Calculated properties

monoclinic NbBr2 (C2/m) / DFT-HSE06 / theoretical band gap 1.27 eV
tetragonal Ba4LaO4N (I4) / DFT-r2SCAN / net moment 0.00 μB per atom